Calculated properties

clean Ge(100)-p(2×2) with buckled dimers, N atom (bonded to 2 H and C, and to Ge of the surface) of intact adsorbed aniline, adsorbed at an areal density of 0.78/nm² by r²SCAN ΔSCF on r²SCAN+rVV10 geometries (remark: not checked against measurements) -> N 1s core-level shift with respect to N bound to 2 H and C in gaseous aniline 0.61 eV, initial-state part of the N 1s shift (relative to N bonded to 2 H and C in gaseous aniline) 2.93 eV, final-state (screening) part of the N 1s shift (relative to N bonded to 2 H and C in gaseous aniline) -2.32 eV
gas-phase dissociation MoCp2H → MoCp2 + H by r²SCAN-D4//ωB97X-D3(BJ) (remark: not checked against measurements) -> BDE at 0 K 2.67 eV
single Rh adatom on bare wurtzite ZnO(10-10) by transition-state theory on rev-vdW-DF2 with r²SCAN+rVV10's prefactor (remark: the same calculation in r2SCAN+rVV10 missed its lab check on barriers) -> adatom hop rate per path along the easy diffusion direction at 25 °C 2.4e+07 s⁻¹, adatom hop rate per path along the easy diffusion direction at 100 °C 2.3e+08 s⁻¹, adatom hop rate per path along the easy diffusion direction at 250 °C 3e+09 s⁻¹, adatom hop rate per path along the easy diffusion direction at 400 °C 1.2e+10 s⁻¹
gas-phase ion-pair formation e⁻ + Ge(vinyl)4 → Ge(vinyl)3⁺ + C2H3⁻ + e⁻ by PBE0-D3(BJ)//ωB97X-D3(BJ) (remark: not checked against measurements) -> thermochemical threshold at 0 K 9.10 eV
free pair of neutral scandium and chromium atoms, lowest-energy electronic solution found, vs. two non-interacting atoms by scalar-relativistic r²SCAN (remark: not checked against measurements) -> V(r = 1.8 Å) -0.187 eV, V(r = 2 Å) -0.530 eV
regular Si-O bond near the interface of HfO2/SiO2 on Si0.75Ge0.25(001) strained to Si, 0.5 Å into the amorphous SiO2 from interface 1, the upper (001) face of Si0.75Ge0.25 against SiO2, total charge 0, reaction: Si-O + H2 → Si-H + H-O by r²SCAN + harmonic transition-state theory (remark: one path at one site in one model; may include a change elsewhere in the stack; only H's modes are counted; no tunnelling; not checked against measurements) -> k_H/k_D for the reverse reaction at 125 °C 4.1, k_H/k_D for the reverse reaction at 400 °C 2.6
trisilicon tetranitride (Si3N4), N recoil, β-Si3N4 structure, on a threefold axis, bonded to 3 Si, 182-atom cell at 0 K, kicked along [-0.73 0.22 0.51 1], 40° from pointing at a bonded neighbour, on a line that passes 0.4 Å from the Si atom 4.3 Å ahead, one trajectory after a recoil of 15.7 eV by r²SCAN molecular dynamics -> ΔE_pot at 2.29 fs (relative to the pristine crystal) 1.93 eV, ΔE_pot at 3.83 fs (relative to the pristine crystal) 4.74 eV, ΔE_pot at 5.43 fs (relative to the pristine crystal) 6.91 eV, ΔE_pot at 8.21 fs (relative to the pristine crystal) 6.82 eV, ΔE_pot at 11.55 fs (relative to the pristine crystal) 8.08 eV, ΔE_pot at 18.08 fs (relative to the pristine crystal) 11.16 eV
N dopant at the O site of amorphous In-Zn-O with cation ratio In:Zn = 1:1, O site coordinated by two Zn (1.95, 2.08 Å) and two In (2.07, 2.14 Å) in the pristine host by DD-PBE0 (remark: a learned potential made the glass; not checked against measurements, and a related check on crystals missed; one site in one model) -> (+/-) charge transition level below the CBM 1.24 eV, (+/-) charge transition level above the VBM 1.38 eV
amorphous phase of HfO2, one Ar atom, bottleneck geometry for a single cell: centre to nearest atom of the empty glass 1.59 Å, ring composition 5 Hf and 5 O, shortest guest–glass separation Ar···O 2.48 Å by r²SCAN on r²SCAN+rVV10 geometries (remark: not checked against measurements; a learned potential made the glass; bonds of the glass change; a lower path may be missing) -> activation energy for permeation, from the gas phase to the top of the easiest path through the glass 5.70 eV, energy barrier for diffusion along the easiest path through the glass (highest point minus lowest-energy site) 3.22 eV
surface decomposition of CH2* to CH* + H* on the Si termination of CoSi2(111) by RPBE//rev-vdW-DF2 -> forward activation barrier from the adsorbed reactant 1.68 eV
gaseous bis(1-dimethylamino-2-methyl-2-propoxo)germanium (Ge(dmamp)2), Ge atom (bonded to 2 O and N), isolated, in vacuum by r²SCAN on r²SCAN+rVV10 geometries -> ground-state Bader charge of Ge 1.20 e, Ge Bader charge (core-hole state, incl. hole charge) 1.56 e
inward H diffusion step at the Al3Sc(111) surface terminated by Al and Sc, 1.1 hydrogen atoms nm⁻², surface to subsurface (depth ≤ 2.15 Å), most stable site in each region, no quantum tunneling by r²SCAN+rVV10 + harmonic transition-state theory on rescaled rev-vdW-DF2 geometries and vibrations (remark: not checked against measurements) -> log10 k (k in s⁻¹) at 200 °C 5.4, log10 k (k in s⁻¹) at 300 °C 6.8, log10 k (k in s⁻¹) at 400 °C 7.7
a Si dangling bond (backed by two C and one N) near the interface of nitrided SiO2 on 4H-SiC(11-20), 0.6 Å into the 4H-SiC from interface 1, total charge 0, reaction: Si-H → bare Si + H on a nearby anion by DFT-r2SCAN (remark: one path at one site in one model; the same calculation in HSE06 missed its lab check) -> energy barrier from the initial state to the transition state 2.85 eV
the gas-phase ligand exchange InF3 + Si2H6 → InHF2 + SiH3SiH2F by CCSD(T)//ωB97X-D3(BJ) (remark: not checked against measurements) -> molar reaction enthalpy Δ_rH at T = 298 K -98.7 kJ mol⁻¹
hydroxylated (101) face of α-cristobalite (SiO2) bearing 4.9 Q³ silanols per nm², etch step (*CH2)(*O)2SiF + HCl(g) → (*CH2)(*O)SiClF + *OH (HCl breaking the Si-O back bond; CH2 in place of one of the site's O neighbours), periodic slab with a lateral area of 1.63 nm² by RPBE//r²SCAN+rVV10 (remark: not checked against measurements) -> reactant adsorption energy (negative if bound) -0.09 eV, energy of the product state with respect to the non-interacting reactants 1.17 eV, reaction energy E_rxn of product formation at the best site located, referenced to infinitely separated reactants 0.56 eV
amorphous multicomponent oxide with In, Ga and Zn cations in a mole ratio of 1:1:2, Ga atom (neighbours O at 1.78, 1.80 and 1.81 Å; nearest metal In at 2.99 Å; 1.8 Å from the defect) at an O vacancy (charge +1; the missing O was bonded to 1 In and 2 Ga; nearest metals Ga at 1.8 Å, Ga at 1.8 Å, In at 2.3 Å, Zn at 3.1 Å and Ga at 3.4 Å) by HSE06 on r²SCAN geometries (remark: not checked against measurements; a learned potential made the glass; this method's Ga and In couplings were 30 to 70% too small in two measured radicals; the isotropic part lacks core polarization; this form is never the stable one in HSE06) -> A_iso(⁶⁹Ga) 430 MHz, principal ⁶⁹Ga hyperfine coupling constant of smallest magnitude 386 MHz, intermediate-magnitude principal value of the ⁶⁹Ga hyperfine tensor 389 MHz, largest-magnitude principal value of the ⁶⁹Ga hyperfine tensor 514 MHz
AlBrI* → AlBr* + I* step on the Al-terminated γ-TiAl(110) slab by rev-vdW-DF2 (remark: this method missed its lab check) -> forward activation barrier from the adsorbed reactant 0.22 eV
dissociation of GeH2(NH3) into GeH(NH3) and H in the gas phase by CCSD(T)//ωB97X-D3(BJ) (remark: not checked against measurements) -> BDE at 0 K 3.03 eV
amorphous multicomponent oxide with In, Ga and Zn cations in a mole ratio of 5:1:6, O atom (bonded to 2 In, 1 Ga and 1 Zn at 1.83 to 2.43 Å), undefected host, quenched structure no. 2 by r²SCAN with semicore states (remark: such values missed their lab check; a learned potential made the glass) -> NQCC C_Q for ¹⁷O 3.57 MHz
free pair of neutral tin and platinum atoms, lowest-energy state found, zero impact parameter, as a function of c.m. collision energy by scalar-relativistic r²SCAN (remark: not checked against measurements) -> classical turning point at 1000 eV 0.757 angstrom, classical turning point at 3000 eV 0.558 angstrom
NbRh3 in P63/mmc, (11-20) top surface, current along [0001], single crystal with fully diffuse surfaces by r²SCAN + a Boltzmann size-effect model (remark: not checked against measurements; its bulk resistivity comes from a calculation that missed its lab check) -> resistivity of a 5 nm wide square wire at 295 K 19.0 micro-ohm cm, resistivity of a 10 nm wide square wire at 295 K 15.0 micro-ohm cm, resistivity of a 20 nm wide square wire at 295 K 12.8 micro-ohm cm
elementary step *HF → *F + *H on W(110) by optB88-vdW//rev-vdW-DF2 (remark: the same calculation in rev-vdW-DF2 missed its lab check) -> forward activation barrier from the adsorbed reactant 0.10 eV, transition-state energy referenced to the vapor-phase reactant -0.21 eV
Ag solute at the Rh Σ5(310)[001] STGB (fcc), solute in place of Rh, solute density per area 1.09 nm⁻² by r²SCAN + Landauer transport (remark: this method missed its lab check on pure metals' clean boundaries; may not be converged) -> solute contribution to the specific grain boundary resistance -0.009 fΩ m², RA product 0.516 fΩ m², ⟨R⟩, average electron reflection probability 54.9 %, G/A (Landauer) 1.065 ×10¹⁵ S/m²
amorphous indium zinc oxide with an atomic In:Zn ratio of 2:1, O atom (bonded to 2 In and 2 Zn; 3.17 Å from the defect) at an O vacancy (charge +2; the missing O was bonded to 1 In and 3 Zn; nearest metals Zn at 2.0 Å, Zn at 2.0 Å, Zn at 2.3 Å, In at 2.7 Å and In at 3.3 Å) by DFT-r2SCAN (remark: not checked against measurements; a learned potential made the glass; without the cell's charged background, about 0.2 eV higher per unit of positive charge; with the core hole its sign may differ) -> O 1s binding energy shift without final-state effects, relative to the O average in the defect-free film 0.01 eV, ΔE_B(O 1s, initial state) with respect to the same site in the defect-free cell 0.23 eV